DFT results

MgAl6O10 in Cm by r²SCAN -> electronic permittivity by r2SCAN 2.95
Ba4Sr2Lu3Bi3O18 in Cm by r²SCAN -> electronic permittivity by r2SCAN 4.54
zinc thioindate in R3m by r²SCAN -> electronic permittivity by r2SCAN 6.87 [experiment: ZnIn2S4 (layered): electronic permittivity = 6 (in the basal plane, 300 K, infrared)]
Ga1 O6 Y3 in Cmc2_1 by r²SCAN -> electronic permittivity by r2SCAN 3.84